According to HSE06 hybrid DFT, Lu4Sn3GeO14 (R-3m) (remark: doubtful: it includes the strain energy of another functional's geometry) has a mixing energy relative to Lu2Sn2O7 and Lu2Ge2O7 in the Fd-3m structure of 2.114 meV/atom.